Computed values

We ran PET-MAD-S 1.6 (machine-learned potential) on Cs2Li4AsSb [Pmm2] and found that its E_f is -0.71 eV atom⁻¹.